crystal & theory & remark & work of separation [J/m²] \\
\hline
Σ41 (338)[1-10] symmetric tilt grain boundary in bcc Ta & RPBE & not checked against measurements; may depend on the cell's size & 4.04 \\
Σ85 (760)[001] symmetric tilt grain boundary in fcc Al & RPBE & not checked against measurements; may depend on the cell's size & 1.58 \\
fcc iridium bicrystal with a Σ3 (111) symmetric tilt boundary, common axis [1$\bar{1}$0] & DFT-PBEsol & not checked against measurements & 5.21 \\
symmetric Σ19 [$\bar{1}$11] (532) tilt boundary of BCC tungsten & DFT (r2SCAN) & not checked against measurements & 5.32 \\
Σ = 9 (552)_1/($\bar{1}$$\bar{1}$2)_2 asymmetrical tilt boundary about [1$\bar{1}$0] in f.c.c. rhodium & RPBE & not checked against measurements & 3.02 \\
Σ5 (310)[001] symmetric tilt grain boundary in diamond-cubic Si & hybrid DFT (HSE06) & not checked against measurements & 2.88 \\
Σ17 (530)[001] STGB in CsCl-type RuAl & RPBE & not checked against measurements; may depend on the cell's size & 3.06 \\
(213) twin boundary in MoSi$_2$ with the C11b structure & DFT (r2SCAN) & not checked against measurements & 3.96 \\